formula, space group, case, measured, method, remark, result
Ti3Bi, P63/mmc, -, "Ti3Bi (phase not stated): band gap 0 eV (a metal, no gap)", r2SCAN+SOC, -, theoretical band-gap energy 0.0 eV
cubic Laves phase Cr₂Ta, -, -, -, DFT-r2SCAN, -, DOS near E_F (about ±0.2 eV) 0.853 states/eV per atom
InKP₂S₇, "C2, monoclinic", "+3% biaxial strain in (010), no Poisson relaxation", -, DFT-r2SCAN, -, CBM effective mass 1.31 m0
intermetallic EuBi₃, "P4/mmm, tetragonal", "+1.5% biaxial strain in (001), no Poisson relaxation", -, DFT-PBEsol, "doubtful: the k-mesh, or the interpolation on it, may be too coarse", E(ε) − E(0) 4.495 meV per atom; average in-plane stress (σ_xx + σ_yy)/2 (tensile > 0) 1.531 GPa
C₁₄GeSi, "Imm2, orthorhombic", -, -, CHGNet 0.3.0 (machine-learned potential), -, volume per atom 7 Å3/atom
intermetallic WAg, "Cmmm, orthorhombic", external pressure of 2.5 GPa, -, EAM (force field), -, volume per atom 17 Å3/atom
C₂Ge₂Si₃Ta, "P3m1, trigonal", external pressure of 6 GPa, -, GFN1-xTB (tight binding), -, DOS near E_F (about ±0.2 eV) 0.530 states/eV per atom
lithium indium aluminum selenide (Li₂InAlSe₄), "I4̄, tetragonal", -, -, DFT-PBE, doubtful: it includes the strain energy of another functional's geometry, formation energy from the elements -1.0 eV/atom